Q: What does SevenNet-0 (machine-learned potential) give for Y_Ba in SnSr2BaN (#10) (sublattice concentration 1/6)?
A: The substitution energy E_sub is -1.15 eV.

Q: What does PBEsol give for Ti_Zr in ZrS (zirconium monosulfide) (#109) (sublattice concentration 1/18)?
A: The substitution energy E_sub is 0.55 eV.

Task: estimate the vdW-DF3-opt2 result for Si substituting for Ge in thortveitite-type In2Ge2O7 (C2/m) (1 in 6).
Answer: substitution energy E_sub -3.69 eV

Task: estimate the r²SCAN+D3(BJ)-ATM result for Ge_Al (site 1 of 2) in Al (aluminium) (#213) (sublattice concentration 1/40).
Answer: substitution energy E_sub 0.47 eV